DFT results

[r²SCAN] C2 N1 Ti6(100) surface (space group #136): surface energy σ = 2.87 J/m2
[r²SCAN] Ca3Al2O6 (tricalcium aluminate) (space group #148), (12-32) face (remark: perhaps lowered by a distortion): surface energy σ = 1.39 J/m2
[r²SCAN] Al3 Tc1 Zr2(11-20) surface (space group #194): surface energy σ = 1.96 J/m2
[r2SCAN+rVV10] Rb6AlSb3 (space group P21/m), (011) surface: surface energy σ = 0.33 J/m2
[r²SCAN] Hf2 In1 Mo1(110) surface (space group #225): surface energy σ = 1.86 J/m2
[r²SCAN] C4 Ta3 Ti1(010) surface (space group #65): surface energy σ = 1.70 J/m2
[r2SCAN+rVV10] La2 O4 Zn1(100) surface (space group #64): surface energy σ = 1.13 J/m2
[r²SCAN] Ga1 Mn2 V1(110) surface (space group #225): surface energy σ = 1.70 J/m2
[r2SCAN+rVV10] Cs3NaTe4 (space group Immm), (011) surface (remark: may be polar): surface energy σ = 0.27 J/m2
[r²SCAN] Cr1 Rh1 Ti2(103) surface (space group #123): surface energy σ = 2.45 J/m2
[r2SCAN+rVV10] Cd2 Hg2 Te5 Zn1(118) surface (space group #119): surface energy σ = 0.37 J/m2
[r2SCAN+rVV10] Na1 P1 Sn1(10-13) surface (space group #186) (remark: may be polar): surface energy σ = 0.75 J/m2
[r²SCAN] Cu3 Er3 Sb4(310) surface (space group #220): surface energy σ = 1.09 J/m2
[r²SCAN] Ge3 Pt1 Sc4(111) surface (space group #25): surface energy σ = 1.10 J/m2
[r²SCAN] antiferrodistortive STO(310) surface: surface energy σ = 1.23 J/m2
[r2SCAN+rVV10] Se4 Si1 Sr2(001) surface (space group #40): surface energy σ = 0.54 J/m2